Calculated properties

## BiF5Ni (space group C2/c, no. 15)
r2SCAN+U and HSE06 results
highest polar longitudinal optical phonon frequency: 582 cm^-1

## tetragonal spinel zinc orthogermanate
r²SCAN results
highest polar longitudinal optical phonon frequency: 710 cm^-1

## fluorapatite (pentacalcium fluoride triphosphate)
r²SCAN results
highest polar longitudinal optical phonon frequency: 1128 cm^-1

## Ba2CaSe4Sr (space group P2/m, no. 10)
r2SCAN and r2SCAN+rVV10 results
highest polar longitudinal optical phonon frequency: 218 cm^-1